## polar orthorhombic (Pca21) HfO2 with Sr on 6.25% of the cation sites and compensating vacancies on 3.12% of the O sites, (001) film at +2% biaxial strain, one quasi-random Hf30Sr2O62 cell
r²SCAN+rVV10 results
average bond length of Sr: 2.465 angstrom